DFT results

## homogeneous gas reaction in which TaH3F2 and SiH4 swap ligands to yield TaH4F and SiH3F
ωB97X-D3(BJ) results
first reactant's reacting Ta–F bond length: 1.86 Å
Mayer bond order of the reacting Ta-F bond in the first reactant: 1.06
Ta partial charge in the first reactant (Hirshfeld scheme): 0.73 e
second reactant's reacting Si–H bond length: 1.48 Å
Mayer bond index for the Si-H bond that reacts in the second reactant: 0.96
q_Hirshfeld(Si) in reactant 2: 0.29 e